DFT results

Within rev-vdW-DF2, Mo(CH₂CHCHCH₂)₃* on CO-precovered Mo(110), 9.1 CO nm⁻² (supercell area of 1.75 nm²) (remark: the program warned about an electronic state; includes a transfer of charge that depends on the cell, and is probably overstated) is found to have a length of the longest Mo-C bond within the adsorbed species of 2.52 angstrom and a r_max(C–C), adsorbate-internal bonds of 1.44 angstrom.